Simulation summary

When AgLaS3Sr (Pnma) is calculated with r²SCAN+rVV10 and r²SCAN, the frequency of the most intense Raman mode is 286 cm-1, the strongest Raman peak area as % of total spectral area is 19, the absolute Raman scattering efficiency of the strongest line is 190 ×10⁻⁹ per cm per sr, the spectrally integrated Raman efficiency (all bands) is 980 ×10⁻⁹ per cm per sr and the average ion-clamped dielectric constant is 5.75.
When Cd3HgTe4 (P-4m2) is calculated with r²SCAN+rVV10 and r²SCAN, the frequency of the most intense Raman mode is 75 cm-1, the strongest Raman peak area as % of total spectral area is 25, the absolute Raman scattering efficiency of the strongest line is 250 ×10⁻⁹ per cm per sr, the spectrally integrated Raman efficiency (all bands) is 1000 ×10⁻⁹ per cm per sr and the average ion-clamped dielectric constant is 8.76.
When N11Pr3Si6 (P4bm) is calculated with r2SCAN, the frequency of the most intense Raman mode is 183 cm-1, the strongest Raman peak area as % of total spectral area is 17, the absolute Raman scattering efficiency of the strongest line is 84 ×10⁻⁹ per cm per sr, the spectrally integrated Raman efficiency (all bands) is 490 ×10⁻⁹ per cm per sr and the average ion-clamped dielectric constant is 5.11.
We ran r2SCAN on Cu2ZnSiTe2Se2 (C2) and found that its frequency of the most intense Raman mode is 179 cm-1, its strongest Raman peak area as % of total spectral area is 27, its absolute Raman scattering efficiency of the strongest line is 8600 ×10⁻⁹ per cm per sr, its spectrally integrated Raman efficiency (all bands) is 32000 ×10⁻⁹ per cm per sr and its average ion-clamped dielectric constant is 9.77.
When CdZnS2 (Cm) is calculated with r2SCAN, the frequency of the most intense Raman mode is 67 cm-1, the strongest Raman peak area as % of total spectral area is 21, the absolute Raman scattering efficiency of the strongest line is 58 ×10⁻⁹ per cm per sr, the spectrally integrated Raman efficiency (all bands) is 280 ×10⁻⁹ per cm per sr and the average ion-clamped dielectric constant is 5.50.
We ran r²SCAN+rVV10 and r²SCAN on FeS6Ta2 (Cm) and found that its frequency of the most intense Raman mode is 414 cm-1, its strongest Raman peak area as % of total spectral area is 24, its absolute Raman scattering efficiency of the strongest line is 2500 ×10⁻⁹ per cm per sr, its spectrally integrated Raman efficiency (all bands) is 11000 ×10⁻⁹ per cm per sr and its average ion-clamped dielectric constant is 11.74.
When FOP (P21) is calculated with r²SCAN+rVV10 and r²SCAN, the frequency of the most intense Raman mode is 583 cm-1, the strongest Raman peak area as % of total spectral area is 33, the absolute Raman scattering efficiency of the strongest line is 160 ×10⁻⁹ per cm per sr, the spectrally integrated Raman efficiency (all bands) is 480 ×10⁻⁹ per cm per sr and the average ion-clamped dielectric constant is 2.69.
When ZrP2S6 (P42/m) is calculated with r2SCAN, the frequency of the most intense Raman mode is 387 cm-1, the strongest Raman peak area as % of total spectral area is 31, the absolute Raman scattering efficiency of the strongest line is 1600 ×10⁻⁹ per cm per sr, the spectrally integrated Raman efficiency (all bands) is 5100 ×10⁻⁹ per cm per sr and the average ion-clamped dielectric constant is 5.64.
When Ga2O4Sn (Ama2) is calculated with r2SCAN, the frequency of the most intense Raman mode is 104 cm-1, the strongest Raman peak area as % of total spectral area is 19, the absolute Raman scattering efficiency of the strongest line is 130 ×10⁻⁹ per cm per sr, the spectrally integrated Raman efficiency (all bands) is 700 ×10⁻⁹ per cm per sr and the average ion-clamped dielectric constant is 3.93.
When CaGa4O7 (Pmn21) is calculated with r2SCAN, the frequency of the most intense Raman mode is 200 cm-1, the strongest Raman peak area as % of total spectral area is 15, the absolute Raman scattering efficiency of the strongest line is 49 ×10⁻⁹ per cm per sr, the spectrally integrated Raman efficiency (all bands) is 330 ×10⁻⁹ per cm per sr and the average ion-clamped dielectric constant is 3.09.
We ran r²SCAN+rVV10 and r²SCAN on P2Se6Ti (R3) and found that its frequency of the most intense Raman mode is 171 cm-1, its strongest Raman peak area as % of total spectral area is 27, its absolute Raman scattering efficiency of the strongest line is 5500 ×10⁻⁹ per cm per sr, its spectrally integrated Raman efficiency (all bands) is 20000 ×10⁻⁹ per cm per sr and its average ion-clamped dielectric constant is 8.97.
We ran r2SCAN on Ga2MoO6 (P42/mnm) and found that its frequency of the most intense Raman mode is 832 cm-1, its strongest Raman peak area as % of total spectral area is 35, its absolute Raman scattering efficiency of the strongest line is 1000 ×10⁻⁹ per cm per sr, its spectrally integrated Raman efficiency (all bands) is 2900 ×10⁻⁹ per cm per sr and its average ion-clamped dielectric constant is 5.99.